{"formula": "tetragonal RhHgCd", "sg": "#123", "xc": "DFT (PBEsol)", "resistivity of a square wire of width 8 nm at room temperature [μΩ-cm]": 18.0}
{"formula": "MAX-phase V2GaC", "xc": "DFT (r2SCAN)", "ρph(300 K) along the best-conducting direction (r2SCAN) [μΩ-cm]": 17.49, "r2SCAN electrical resistivity anisotropy ratio (max/min)": 2.44, "phonon-limited resistivity at 77 K from the Ziman formula (r2SCAN) [μΩ-cm]": 1.72, "phonon-limited temperature coefficient of resistivity α (r2SCAN, 300 K) [% per K]": 0.44, "r2SCAN Drude scattering time τ at room temperature [fs]": 14.1, "plasma energy ħω_p (r2SCAN) [eV]": 4.00}
{"formula": "tetragonal BeB2Se4", "sg": "#121", "xc": "DFT (r2SCAN)", "mass density [g/cm³]": 4.87, "E_compound − E_competing phases [meV/atom]": 112, "E_coh [eV atom⁻¹]": 4.06}
{"formula": "Ba2ZnMoO6", "sg": "Fm-3m", "xc": "a calculation of effective masses (r2SCAN on HSE06's structure, without spin-orbit coupling)", "hole effective mass in the lightest direction [m_0]": 1.03, "effective hole mass mh* along the direction of largest mass [m_0]": 1.03, "splitting between the top two valence bands at the VBM [eV]": 0.36, "closest approach in energy of the next band to the lowest conduction band in the vicinity of the CBM [eV]": 0.66, "smallest energy separation to the next band among states near the valence band maximum [eV]": 0.00, "larger of the average electron and hole effective masses in r2SCAN [m_0]": 1.59}
{"formula": "Sr(PF6)F", "sg": "P4212", "xc": "DFT (r2SCAN)", "net spin moment [Bohr magnetons per atom]": 0.0}
{"formula": "CdGeP2 chalcopyrite", "xc": "DFT (PBEsol)", "mean relative phonon linewidth at room temperature (BTE, PBEsol) [%]": 0.7, "lattice thermal conductivity along the least conductive direction at room temperature (BTE, PBEsol) [W/(m·K)]": 12.89, "lattice thermal conductivity anisotropy κ_max/κ_min at room temperature (PBEsol, BTE)": 1.06, "maximum directional κ_lat at room temperature from the phonon BTE with PBEsol force constants [W/(m·K)]": 13.66, "Λ50 (PBEsol phonon BTE, 300 K) [nm]": 293.8, "average κL at room temperature without isotope scattering (PBEsol, phonon BTE) [W/(m·K)]": 13.93}
{"formula": "monoclinic KCl3", "sg": "#14", "xc": "r2SCAN+rVV10", "volume per atom [A^3/atom]": 28}
{"formula": "tetragonal La2Zn", "sg": "#140", "xc": "DFT (r2SCAN)", "heat of formation [eV atom⁻¹]": -0.2}
{"formula": "BaAlSnH", "sg": "P3m1", "xc": "DFT (r2SCAN)", "theoretical Kane energy parameter of the lowest vertical band-to-band transition [eV]": 0.93}
{"formula": "trigonal RuIrBeO", "sg": "#156", "xc": "DFT (r2SCAN)", "mass density [g/cm³]": 12.61, "E_compound − E_competing phases [meV/atom]": 103, "E_coh [eV atom⁻¹]": 6.43, "density of states at the Fermi level [per eV per atom]": 0.45}
{"formula": "monoclinic Bi2HgSe2Cl4", "sg": "#12", "xc": "DD-RSH-CAM with spin-orbit coupling", "theoretical band gap [eV]": 2.8}
{"formula": "double perovskite Ba2LuIrO6", "xc": "DFT (r2SCAN)", "net spin moment [Bohr magnetons per atom]": 0.2}